{"formula": "Bi2TaPO8", "sg": "Cm", "xc": "HSE06+D3(BJ)", "computed smallest direct gap [eV]": 4.365}
{"formula": "Ti3W2Al11", "sg": "P4mm", "case": "-2.4% uniaxial strain along [110]", "xc": "PBEsol", "DOS near EF (about ±0.4 eV) [states/eV per atom]": 0.394, "E_strain [meV/atom]": 8.138, "σ_uniaxial (tensile > 0) [GPa]": -7.350}
{"formula": "Na2O2Pt", "sg": "Immm", "case": "+2.4% (001) biaxial strain", "xc": "LDA", "E_strain [meV/atom]": 9.203, "average in-plane stress (σxx + σyy)/2 (tensile > 0) [GPa]": 4.669}
{"formula": "Ti3TaCo8", "sg": "R3m", "xc": "MS2", "remark": "doubtful", "maximum local spin moment [μB]": 0.982}
{"formula": "Ba2O6PbSn", "sg": "P4/mmm", "xc": "MACE-MPA-0 (machine-learned potential)", "lowest zone-center optical phonon frequency (negative if imaginary) [cm^-1]": -69.35}
{"formula": "AlMo2W", "sg": "Ama2", "case": "+1.2% [001] uniaxial strain", "xc": "r2SCAN", "longest Al bond length in the first coordination shell [angstrom]": 2.807, "average transverse strain [%]": -0.333}
{"formula": "HTl", "sg": "Fm-3m", "xc": "PBEsol", "DOS near EF (about ±0.2 eV) [states/eV per atom]": 0.252, "mean Fermi velocity ⟨vF⟩ [10⁵ m/s]": 11.33}
{"formula": "Al2InN5Sc2", "sg": "R3m", "case": "R3m site ordering, fraction of unlike pairs = 12%", "xc": "r2SCAN", "electron effective mass [m₀]": 0.63}
{"formula": "Ag2Lu", "sg": "I4/mmm", "xc": "PBE", "remark": "without LO-TO splitting", "highest optical phonon frequency at Γ [cm^-1]": 132}
{"formula": "Si3As4", "sg": "P31c", "case": "-3.6% biaxial strain in the (0001) plane", "xc": "r2SCAN", "lowest zone-center optical phonon frequency (negative if imaginary) [cm^-1]": 53.49}
{"formula": "β-pyrochlore CsO6Os2", "xc": "r2SCAN", "DOS near EF (about ±0.4 eV) [states/eV per atom]": 0.605}
{"formula": "Ge2Y2Te5", "sg": "P-3m1", "xc": "PBEsol", "mh* (harmonic average over directions) [m₀]": 1.122}
{"formula": "P4TeTi2", "sg": "P-6m2", "case": "using the Ti2P4Se cell parameters", "xc": "PBEsol", "⟨dNN⟩ [angstrom]": 2.338, "average Te-site bond length (3 nearest neighbors) [angstrom]": 2.434}
{"formula": "HfO6SnSr2", "sg": "P4/mmm", "xc": "SevenNet-l3i5 (machine-learned potential)", "V/N [A^3/atom]": 14.0}
{"formula": "GeN8PbSi4", "sg": "F-43m", "xc": "PBE", "electron effective mass [m₀]": 0.19}
{"formula": "Co8Nb3Ti", "sg": "P-4m2", "xc": "optB88-vdW", "remark": "doubtful: it includes the strain energy of another functional's geometry", "ΔHf [eV/atom]": -0.23}